Within PBEsol on r2SCAN+rVV10 geometries, a shorted capacitor of wurtzite Zn0.67Mg0.33O (0001) between N-ended TaN(111) electrodes (8 cation planes thick, ordered alloy with zigzag chains of the rarer cation, rock-salt TaN strained to fit the film, abrupt single-domain model) (remark: the same calculation in HSE06 missed its lab check; an electrode reconstructed; sensitive to the k-mesh; carriers spilled into the film in r2SCAN+rVV10, so barriers and fields reflect a pinned band edge, not the interface) is found to have an electron injection barrier at the electrode from which the polarization points away of -0.65 eV, an electron barrier height for polarization directed toward the interface of -0.18 eV, a hole barrier Φh at the interface with negative bound polarization charge of 2.27 eV and an EF − EV at the interface that the polarisation points towards of 1.80 eV.